Calculated properties

Formula	Space group	Case	Functional	Result
Zr<sub>24</sub>Na<sub>11</sub>N<sub>36</sub>	Cm	-	r²SCAN	formation energy per atom -1.5 eV atom⁻¹
Ba5Bi2O2	P4/mmm	(101) surface	r²SCAN+rVV10	surface energy per unit area 0.6 J/m^2
Sn<sub>5</sub>O<sub>6</sub>	P2<sub>1</sub>/c	-	r²SCAN	modulus of rigidity (G) 22 GPa; E-modulus 52 GPa
Ta2WTe	P4/nmm	-	r²SCAN+rVV10	bulk elastic modulus 95 GPa